First-principles data

Crystal	Symmetry	Case	Method	Remark	Result
ordered Hg₀.₄Zn₀.₆S	R3m, #160	ε_[1-100] = -2%, uniaxial	r²SCAN	-	energy relative to the unstrained cell 1.774 meV/atom; uniaxial stress, positive in tension -1.210 GPa
chalcopyrite CdSnAs2	I-42d	+1.5% biaxial strain in the (001) plane	r²SCAN	-	energy relative to the unstrained cell 2.484 meV/atom; mean in-plane stress, positive in tension 0.986 GPa
Au₃AgSn₃	Cm, #8	+1% (100) biaxial strain	SevenNet-l3i5 (machine-learned potential)	-	energy relative to the unstrained cell 0.539 meV/atom; mean in-plane stress, positive in tension 0.385 GPa
ordered In₀.₆Ga₀.₄P₀.₄As₀.₆	Imm2, #44	-2.4% (010) biaxial strain	PET-OMat-S (machine-learned potential)	-	energy relative to the unstrained cell 11.41 meV/atom; mean in-plane stress, positive in tension -2.935 GPa
chalcopyrite CdSnP2	I-42d	+1.5% biaxial strain in the (001) plane	SevenNet-l3i5 (machine-learned potential)	-	energy relative to the unstrained cell 2.581 meV/atom; mean in-plane stress, positive in tension 1.035 GPa
theta-TaN	P-6m2, #187	-3.6% (10-10) biaxial strain	HSE03	-	energy relative to the unstrained cell 81.53 meV/atom; mean in-plane stress, positive in tension -36.09 GPa
ordered Na₀.₂₅Li₀.₇₅AuBr₂	R-3m, #166	-1.2% (0001) biaxial strain	GGA-PBEsol	-	energy relative to the unstrained cell 0.578 meV/atom; mean in-plane stress, positive in tension -0.247 GPa
CoPtPd₂Si₅	P3m1, #156	ε_[0001] = -3%, uniaxial	PET-MAD-S 1.6 (machine-learned potential)	-	energy relative to the unstrained cell 4.751 meV/atom; uniaxial stress, positive in tension -2.886 GPa
ordered Ba₀.₂₅Ca₀.₇₅GeO₃	Pm, #6	-2.4% (100) biaxial strain	PET-OMat-S (machine-learned potential)	doubtful	energy relative to the unstrained cell 14.34 meV/atom; mean in-plane stress, positive in tension -8.826 GPa
CaMgPH	R-3m, #166	-1% (0001) biaxial strain	PET-MAD-S 1.6 (machine-learned potential)	-	energy relative to the unstrained cell 1.489 meV/atom; mean in-plane stress, positive in tension -1.295 GPa
Y₄Sb₃S	Pmm2, #25	+1.5% (100) biaxial strain	MACE-MPA-0 (machine-learned potential)	-	energy relative to the unstrained cell 4.314 meV/atom; mean in-plane stress, positive in tension 1.574 GPa
Ga3In4As4Sb3	R3m	+1% biaxial strain in the (0001) plane	GGA-PBEsol	-	energy relative to the unstrained cell 1.927 meV/atom; mean in-plane stress, positive in tension 1.118 GPa
ordered W₀.₅Mo₀.₅S₀.₅SeTe₀.₅	P3m1, #156	+1% (0001) biaxial strain	rev-vdW-DF2	-	energy relative to the unstrained cell 2.637 meV/atom; mean in-plane stress, positive in tension 2.089 GPa
Mn3Co5	Pmm2	+4.5% biaxial strain in the (001) plane	PET-OMat-S (machine-learned potential)	-	energy relative to the unstrained cell 31.30 meV/atom; mean in-plane stress, positive in tension 11.74 GPa
ordered Mo₀.₂₅W₀.₇₅S₂	Imm2, #44	-1.5% strain along [100], no Poisson relaxation	PET-OMat-S+D3(BJ) (machine-learned potential)	-	energy relative to the unstrained cell 2.897 meV/atom; uniaxial stress, positive in tension -3.583 GPa
monoclinic ZrO₂	P2₁/c, #14	under +2.25% shear between [100] and [010]	PET-OMat-S (machine-learned potential)	-	energy relative to the unstrained cell 2.160 meV/atom; shear stress 2.574 GPa
Ti₅TaSb₂	P-4m2, #115	ε_[001] = -2%, uniaxial	r²SCAN	-	energy relative to the unstrained cell 4.190 meV/atom; uniaxial stress, positive in tension -3.925 GPa
stannite Cu2HgGeS4	I-42m	-2% uniaxial strain along [100]	r²SCAN+D3(BJ)+SOC	-	energy relative to the unstrained cell 1.211 meV/atom; uniaxial stress, positive in tension -0.974 GPa
TaP	I4₁md, #109	ε_[110] = +0.8%, uniaxial	HSE	-	energy relative to the unstrained cell 1.317 meV/atom; uniaxial stress, positive in tension 3.317 GPa
ordered Al₀.₅Ga₀.₅	R-3m, #166	-0.5% (0001) biaxial strain	MACE-MPA-0 (machine-learned potential)	-	energy relative to the unstrained cell 0.232 meV/atom; mean in-plane stress, positive in tension -0.440 GPa
Ba₃Sn₂O₇	Cmmm, #65	-0.8% (100) biaxial strain	GGA-PBEsol	-	energy relative to the unstrained cell 1.030 meV/atom; mean in-plane stress, positive in tension -1.060 GPa
Ti3Ru3IrPt2Sn3	Imm2	+2.25% uniaxial strain along [100]	GGA-PBEsol	-	energy relative to the unstrained cell 3.642 meV/atom; uniaxial stress, positive in tension 3.428 GPa
TaW₄Cr₄	I4/mmm, #139	under biaxial strain of +2% in the (001) plane, other dimensions fixed	r²SCAN	doubtful	energy relative to the unstrained cell 22.21 meV/atom
Hf₂Ni₃CuGa₂	P3m1, #156	ε_[0001] = -1.5%, uniaxial	PET-OMat-S (machine-learned potential)	-	energy relative to the unstrained cell 1.919 meV/atom; uniaxial stress, positive in tension -2.868 GPa